an estimate of Ce³⁺'s light (r2SCAN+U ΔSCF and a learned potential's force constants, scaled to measurement) gives trigonal Sr$_2$SF$_2$ (space group P-3m1, no. 164) an estimated photon energy of 5d → 4f emission from trivalent cerium of 3.21 eV. r2SCAN+rVV10 predicts that orthorhombic Er$_2$TeS$_2$ (space group Pnma, no. 62) has a density of 7.50 g/cm3 and a decomposition energy ΔE$_d$ (compound minus competing phases) of 63 meV atom⁻¹. DFT-r2SCAN predicts that hexagonal Hf$_2$Fe$_3$Ir (space group P6$_3$/mmc, no. 194) has a bulk modulus B$_0$ of 182 GPa. DFT-r2SCAN predicts that orthorhombic YIrGa$_3$ (space group Pnma, no. 62) has an average volume per atom of 18.6 A^3/atom.